With ωB97X-D3(BJ), we obtain for an intermediate in the gas-phase formation of Ta(CH3O)4Cl and Al(CH3O)Cl2 from Ta(CH3O)5 and AlCl3 via ligand exchange (singlet, with both the old and the new bonds) a Ta-O bond length (bond that breaks during the reaction) of 2.18 Å, a Mayer bond order (MBO) of the Ta–O bond cleaved during the reaction of 0.41, an Al-Cl bond length (bond that breaks during the reaction) of 2.20 Å, a Mayer bond order (MBO) of the Al–Cl bond cleaved during the reaction of 0.82, a tantalum–chlorine distance for the bond that the reaction forms of 2.70 Å and a Mayer bond order of the Ta–Cl bond formed in the reaction of 0.38.